First-principles data

crystal & space group & theory & N(E$_{F}$) [per eV per atom] \\
\hline
Sc$_{3}$ZrNi & No. 12 & r2SCAN & 1.08 \\
TaNi4Ir & F-43m & r2SCAN & 0.62 \\
Y5SnTe5 & C2/m & r²SCAN+rVV10 & 0.22 \\
TaPd$_{2}$Cu & No. 139 & r2SCAN & 0.44 \\